DFT results

- Mg ad-cluster of 4 atoms on Al(111), unreacted with the surface: r2SCAN+rVV10 (remark: this method missed its lab check) E_upright/heaped − E_flat 0.85 eV